DFT results

r2SCAN run on Ca2IrAgN (P4/mmm) finished: unscreened plasma frequency = 4.78 eV, rms Fermi velocity ⟨v_F²⟩^(1/2) = 6.90 ×10⁵ m/s, product of resistivity and mean free path = 15.6 ×10⁻¹⁶ Ω m², min. plasma freq. = 2.98 eV, max. plasma freq. = 7.14 eV, ρ0λ along the best axis = 7.36 ×10⁻¹⁶ Ω m²